1. W (Im-3m), Cl trapped at a vacancy, Cl next to 9 W: r2SCAN closest Cl-W contact 2.48 Å, distance from Cl to the nearest ideal W lattice site (vacant) 0.55 Å